First-principles data

Pb₄SSe₃ [Pmmm, #47] by PET-MAD-S 1.6 (machine-learned potential) => E_form -0.69 eV per atom
RhCo₂Ni [P3m1, #156] by DFT (LDA) (remark: doubtful: it includes the strain energy of another functional's geometry) => E_form 0.12 eV per atom
Ca₆SnPbO₂ [Fm3̄m, #225] by DFT (r2SCAN) (remark: doubtful: it includes the strain energy of another functional's geometry) => E_form -1.77 eV per atom
La₂TiFeO₆ [P4/mmm, #123] by DFT-PBEsol => E_form -2.95 eV per atom